DFT results

GW (G0W0@PBE) predicts that InAl2P2As (P3m1) has a calculated band gap of 1.19 eV.